First-principles data

Calculations on wz-AlN with a cation-site Sc concentration of 33.3% ((0001) layer under equibiaxial strain of +1%, one Al32Sc16N48 special quasi-random cell, domain-wall-free polarity inversion through the h-BN-like layered structure) with DFT (LDA) (remark: not checked against measurements) yield an energy barrier for polarization reversal of 116.9 meV per formula unit and an energy of the switched state relative to the initial state, with the dopant sites unchanged of 1.4 meV per formula unit.
With DFT (LDA), we obtain for wz-ZnO with a cation-site Cd concentration of 25% (0 GPa, one Zn36Cd12O48 quasirandom supercell, lowest of the unconstrained ferroelectric switching paths found, 48 formula units) (remark: not checked against measurements) an energy barrier for polarization reversal of 58.6 meV per formula unit.
With r2SCAN+rVV10, we obtain for wurtzite Al0.67Sc0.33N with La on 4.17% of the cation sites (stress-free, one quasi-random Al30Sc16La2N48 cell, lowest unconstrained path found for polarization reversal in 48 formula units) (remark: not checked against measurements) an energy barrier for polarization reversal of 62.7 meV per formula unit.
With r2SCAN+rVV10, we obtain for Ti-substituted Pca2₁ Hf0.5Zr0.5O2, 6.25% of cation sites (Hf15Zr15Ti2O64 SQS (one configuration), (111) film strained biaxially by 0%, collective polarization reversal with role reversal of polar and spacer layers) (remark: not checked against measurements; another path to the same state is lower) an energy barrier for polarization reversal of 72.9 meV per formula unit.
Calculations on wurtzite Al0.67Sc0.33N with La on 16.7% of the cation sites ((0001) film at -3% biaxial strain, one quasi-random Al24Sc16La8N48 cell, uniform polarization reversal through the layered hexagonal structure) with r2SCAN+rVV10 (remark: not checked against measurements) yield an energy barrier for polarization reversal of 379.0 meV per formula unit, an energy of the switched state relative to the initial state, with the dopant sites unchanged of 1.1 meV per formula unit and a spontaneous polarisation along c, taken as half the switched charge of 112.7 μC cm⁻².
With DFT-r2SCAN, we obtain for wz-GaN with a cation-site Lu concentration of 8.33% ((0001) layer under equibiaxial strain of +2%, one Ga44Lu4N48 special quasi-random cell, domain-wall-free polarity inversion through the h-BN-like layered structure) (remark: not checked against measurements) an energy barrier for polarization reversal of 419.6 meV per formula unit, an energy of the switched state relative to the initial state, with the dopant sites unchanged of 0.1 meV per formula unit and a spontaneous polarisation along c, taken as half the switched charge of 120.3 μC cm⁻².
Calculations on wurtzite GaN co-doped with Zn (6.25% of cation sites) and Mo (2.08% of cation sites) (stress-free, single Ga44Zn3MoN48 special quasirandom structure, collective polarization reversal through the hexagonal-BN-like intermediate) with DFT-PBEsol (remark: not checked against measurements) yield an energy barrier for polarization reversal of 407.4 meV per formula unit, an energy of the switched state relative to the initial state, with the dopant sites unchanged of -3.4 meV per formula unit and a spontaneous polarisation along c, taken as half the switched charge of 133.0 μC cm⁻².
With DFT (LDA), we obtain for polar orthorhombic (Pca21) Hf0.5Zr0.5O2 with Ga on 6.25% of the cation sites and compensating vacancies on 1.56% of the O sites ((001) film at 0% biaxial strain, one quasi-random Hf15Zr15Ga2O63 cell, lowest unconstrained path found for polarization reversal in 32 formula units) (remark: not checked against measurements) an energy barrier for polarization reversal of 29.6 meV per formula unit.
With DFT-r2SCAN, we obtain for polar orthorhombic ZrO2 (space group Pca2₁) ((111) thin film, +3% biaxial misfit strain, collective polarization reversal with O²⁻ moving across the cation layers, via space group Pbcm) (remark: not checked against measurements) an energy barrier for polarization reversal of 177.0 meV per formula unit and a spontaneous polarisation along c, taken as half the switched charge of 77.7 μC cm⁻².
Calculations on Hf0.5Zr0.5O2:(Y,Ta) in the polar Pca2₁ phase, on 3.12% and 3.12% of cation sites respectively (zero stress, one Hf15Zr15YTaO64 SQS supercell, coherent switching, oxygen moving across the cation planes, Pbcm pathway) with r2SCAN+rVV10 (remark: not checked against measurements) yield an energy barrier for polarization reversal of 147.3 meV per formula unit, an energy of the switched state relative to the initial state, with the dopant sites unchanged of 0.6 meV per formula unit and a spontaneous polarisation along c, taken as half the switched charge of 67.5 μC cm⁻².
With DFT (LDA), we obtain for wurtzite GaN with Y on 8.33% of the cation sites ((0001) film at -1% biaxial strain, one quasi-random Ga44Y4N48 cell, lowest unconstrained path found for polarization reversal in 48 formula units) (remark: not checked against measurements) an energy barrier for polarization reversal of 105.2 meV per formula unit.
With HSE06 on r2SCAN+rVV10 geometries, we obtain for polar orthorhombic (Pca21) ZrO2 with Y on 3.12% of the cation sites and Nb on 3.12% of the cation sites (stress-free, one quasi-random Zr30YNbO64 cell, uniform polarization reversal with the polar and spacer layers swapping roles) (remark: not checked against measurements; the band's highest image may be no saddle; may be too low, as this method's own top may lie elsewhere; another path to the same state is lower) an energy barrier for polarization reversal of 37.5 meV per formula unit.